Simulation summary

FeMoS3O12 [R-3, No. 148] | HSE | magnetization M: 0.1 μ_B/atom
aluminium monotelluride (AlTe) [P63/mmc, No. 194] | rev-vdW-DF2 | magnetization M: 0.0 μ_B/atom